{"formula": "atomic Cl adsorbed on α-cristobalite SiO2(101) with 2.4 OSiMe3 and 2.4 OH per nm²", "case": "areal density of adsorbates: 0.61 nm⁻²", "xc": "r²SCAN+rVV10", "remark": "one of several forms of this termination; at best metastable, as a reacted form is lower in r2SCAN+rVV10", "shortest bond from adsorbate Cl to surface H [Å]": 1.78, "shortest hydrogen bond (O-H···Cl, from the surface's H to the acceptor) [Å]": 2.27}
{"formula": "ClF3 on the OH/H-terminated Si0.5Ge0.5(100) surface (OH on each dimer's Si, H on its Ge, on alternate sides of the row)", "case": "adsorbed without dissociation, 0.82/nm²", "xc": "r²SCAN+rVV10", "remark": "one random arrangement of the alloy; at best metastable, as a reacted form is lower in r2SCAN+rVV10", "shortest bond from adsorbate Cl to surface H [Å]": 1.61, "shortest hydrogen bond (O-H···F, from the surface's H to the acceptor) [Å]": 1.71, "largest change in Cl-F bond length on adsorption [Å]": 0.172}